DFT results

HfTiGe2Se8 (No. 82) by HSE06 (remark: doubtful: it includes the strain energy of another functional's geometry) => heat of formation -0.59 eV/atom
MgSn2O5 (No. 36) by r²SCAN => heat of formation -2.09 eV/atom
Mg2LaPt (No. 63), In dopant on a Mg site (In(Mg)), 1/12 substitution by r²SCAN => substitution energy E_sub -0.56 eV
stannite Cu2ZnGeTe4, Ir dopant on a Cu site (Ir(Cu)), 1/8 substitution by MS-B86bl (remark: doubtful: it includes the strain energy of another functional's geometry) => substitution energy E_sub 1.53 eV
Ti2TaMo3, slab cut parallel to the (110) plane, ~9 Å thick, outermost Ti replaced by W by HISS => theoretical band gap 0.00 eV
Sn2Si6C5Ge3 (No. 6), neutral Ge-on-Sn antisite (Ge(Sn)) (next to 3 C and 1 Ge), 32-atom supercell, referenced to the pure elements by HSE06 (remark: doubtful: it includes the strain energy of another functional's geometry) => defect formation enthalpy ΔHf -0.38 eV
VNi2Si3 (No. 115), Nb dopant on a vanadium site (Nb(V)), 1/4 substitution by r2SCAN+SOC => average DOS within approximately ±0.4 eV of the Fermi level 0.551 states/eV per atom
Nb2Rh9Zn (No. 123), Ti dopant on a Nb site (Ti(Nb)), 12.5% Ti doping by r²SCAN => lattice constant a 3.848 Å, length of lattice vector c 11.49 Å, doped-site bond distance d_avg, averaged over the 12 nearest neighbours 2.709 Å, ΔV/V (per-atom volumes) -0.302 %
SnBiAs3S7 (No. 8) by LDA (remark: doubtful: it includes the strain energy of another functional's geometry) => heat of formation -0.33 eV/atom
Cd7Se5Te2 (R3m) by CAM-B3LYP => theoretical largest gap near EF 3.268 eV, theoretical energy gap between occupied and unoccupied states 3.268 eV
NbW6Mo5 (Immm), (001) surface, 20.1 Å film by HISS => WF 4.81 eV
Nb2Fe3Co (No. 166), Pt dopant on a Co site (Pt(Co)), 1/4 substitution by r²SCAN => average DOS within approximately ±0.4 eV of the Fermi level 1.006 states/eV per atom, spin polarisation in the vicinity of the Fermi level 10.43 %, net spin magnetisation per cell 36.51 μB, maximum local spin moment 2.697 μB
LaScTl2Se4 (No. 10), Cd dopant on a Sc site (Cd(Sc)), 1/4 substitution by optB86b-vdW (remark: doubtful: it includes the strain energy of another functional's geometry) => substitution energy E_sub 3.73 eV
MnCoPtAl (F-43m) by GGA-PBEsol (remark: without LO-TO splitting) => highest-frequency Γ mode without LO–TO splitting 310 cm^-1
FrTl2F7 (Cmmm), neutral F interstitial, 30-atom cell by HSE06 => theoretical energy gap between occupied and unoccupied states 2.271 eV, net spin magnetisation per cell 1 μB, maximum local spin moment 0.734 μB
HgTl4S2 (P-1), (100) surface, 11.6 Å film by r²SCAN => specific surface energy 0.20 J m-2
Ti5MoMn6 (No. 71), (001)-oriented surface, 6.2 Å thick layer by GGA-PBEsol => specific surface energy 2.86 J m-2
monoclinic WO3 (No. 14), Re dopant on a W site (Re(W)) (site 1 of 2), 1/8 substitution by AM05 => theoretical energy gap between occupied and unoccupied states 0.000 eV
In2GaAl4P7 (No. 44) by HSE06 => theoretical largest gap near EF 2.010 eV, theoretical energy gap between occupied and unoccupied states 2.010 eV
MnCrIr6 (No. 187) by SevenNet-0 (machine-learned potential) => bulk elastic modulus 289 GPa
AgHg2AlTe4 (No. 121) by BLYP => c33 40.19 GPa, c44 18.75 GPa, Voigt-Reuss-Hill Poisson ratio ν_VRH 0.303
SbSeCl (No. 156), atomically thin sheet, 2-layer by r2SCAN+D3(BJ) => cleavage energy Ecl 0.30 J m-2
B20 OsSi by r²SCAN (remark: doubtful: two programs disagree under PBEsol) => hole eff. mass (directional harmonic avg.) 0.971 m0
GeBi2Te4 (No. 166), P dopant on a Bi site (P(Bi)), 1/8 substitution by r2SCAN+rVV10 => substitution energy E_sub 1.25 eV
Ag2CdSiSe2Te2 (No. 5) by GGA-PBEsol => heat of formation -0.21 eV/atom
Ag2CuAl2 (No. 166), (10-11)-oriented surface, 9.9 Å thick layer by LDA (remark: doubtful: it includes the strain energy of another functional's geometry) => specific surface energy 1.14 J m-2
IrNi3Si4 (No. 146) by HSE06 => average DOS within approximately ±0.4 eV of the Fermi level 0.188 states/eV per atom
Ti6CoCu5 (No. 12) by r²SCAN (remark: doubtful) => lowest zone-center optical phonon frequency (negative if imaginary) -26.43 cm^-1
Sr3Pd4Bi2Sb2 (P-3m1) by rev-vdW-DF2 => average DOS within approximately ±0.4 eV of the Fermi level 0.350 states/eV per atom
BaY2O2 (I4/mmm) by GGA-PBEsol => atomic volume 27.9 Å3/atom
Y2Au2Si3 (No. 11), neutral vacant Si site (Va(Si)) (6-fold site), 28-atom supercell, referenced to the pure elements by GGA-PBEsol => defect formation enthalpy ΔHf 1.11 eV
LiTaIrAl (No. 216), (110)-oriented surface, 19.4 Å thick layer by GGA-PBEsol => specific surface energy 2.51 J m-2